Calculated properties

Ag2ZnSnTe2S2 (Fmm2, #42) by r²SCAN+rVV10 -> magnetic moment 0.00 μ_B/atom
calcium palladium sulfide CaPd3S4 (Pm-3n, #223) by r²SCAN -> compression modulus 106 GPa
titanium vanadium carbide TiVC (I-42d, #122) by r²SCAN -> magnetic moment 0.00 μ_B/atom
AlV(P2O7)2 (P-1, #2) by HSE -> calculated band gap 2.47 eV
Li8Zn2As2Se3 (R-3m, #166), point defect V_Se⁰, Se-rich limit by r²SCAN+rVV10 -> formation energy E_f 5.01 eV
cadmium hafnium oxide CdHfO3 (Pnma, #62) by r²SCAN+U, scaled to measurement -> Mn²⁺ luminescence energy from r2SCAN+U 1.96 eV
HfTiN2 (R-3m), (10-14) surface, sites: 2 by RPA, on RPBE's structures -> CO adsorption energy (RPA) -0.55 eV
Zr4W3Re5 intermetallic (Pm, #6), (101) surface by r²SCAN -> surface energy γ 3.05 J m⁻²
silver indium aluminum oxide Ag2InAlO4 (P-3m1, #164) by the study of doping limits (r²SCAN, against HSE06's band edges) -> n-type Fermi-level pinning position below the conduction band edge 0.45 eV, E_pin(p-type) − E_VBM -0.55 eV
SrGeN2 (I-42d, #122) by r²SCAN -> shear elastic modulus 62 GPa, elastic modulus 159 GPa
CuGaSiTe4 (I-4) by HSE -> calculated smallest direct band-gap energy Eg,dir 2.08 eV
Dy2Ir3Ga9 intermetallic (Cmcm, #63), (010) surface by RPBE -> surface energy γ 1.06 J m⁻²